First-principles data

amorphous Ga-Zn mixed oxide with a molar Ga-to-Zn ratio of 1:2, Zn atom (neighbours O at 1.89, 1.89, 2.13 and 2.14 Å; nearest metal Zn at 2.73 Å; 3.43 Å from the defect) at an O vacancy (charge +2; the missing O was bonded to 3 Zn; nearest metals Zn at 1.8 Å, Zn at 1.9 Å, Ga at 3.0 Å, Ga at 3.1 Å and Ga at 3.2 Å) by LAK on r2SCAN geometries (remark: such values missed their lab check; a learned potential made the glass; includes a lasting rearrangement of the glass) → quadrupole coupling C_Q of ⁶⁷Zn -33.4 MHz, field-gradient asymmetry η 0.66
amorphous In-Zn mixed oxide with a molar In-to-Zn ratio of 1:2, Zn atom (bonded to 4 O and 1 H; to 4 O without the defect; 1.87 Å from the defect) at interstitial H (charge -1; as H on metal; nearest metals In at 1.8 Å, Zn at 1.9 Å, Zn at 2.1 Å, In at 2.9 Å and In at 2.9 Å) by HSE06 on r2SCAN geometries (remark: such values missed their lab check; a learned potential made the glass; usually not the lowest form at this charge) → quadrupole coupling C_Q of ⁶⁷Zn 26.1 MHz